CaLaAlO4 (space group I4mm); DFT-r2SCAN (remark: signs depend on the cell's orientation); Pockels coefficient (r33): -2.53 pm/V; Pockels coefficient (r51): 0.96 pm/V; Pockels coefficient (r13): 0.07 pm/V
ZnMoO4 (space group P2/c), holes; HSE06 + SOC; highest power factor over relaxation time (300 K): 26 ×10¹⁰ W/(m K² s); highest power factor over relaxation time (600 K): 41 ×10¹⁰ W/(m K² s); highest power factor over relaxation time (900 K): 45 ×10¹⁰ W/(m K² s)
Bi₂CaO₆Ti (space group R3); DFT-r2SCAN; mean phonon frequency (Ca): 252 cm-1; mean phonon frequency (Bi): 94 cm-1; mean phonon frequency (Ti): 309 cm-1; mean phonon frequency (O): 370 cm-1
huntite-type neodymium gallium borate, at 300 K; DFT-r2SCAN; cubic forces at classical thermal displacements percent of harmonic: 13; four phonon percent of heat carrying phonons scattering: 16; tunnelling percent of conductivity: 10